Task: estimate the HISS result for C on Si's site with added H near the interface of SiO2 on 4H-SiC(11-20) (2.3 Å into the 4H-SiC from interface 1) (remark: one site in one model; shallow levels aren't counted; its depth differs with its charge).
Answer: equilibrium defect charge at E_F − E_V = 0, referenced to the 4H-SiC valence band 1 e and stable charge state for E_F at the 4H-SiC conduction band minimum -1 e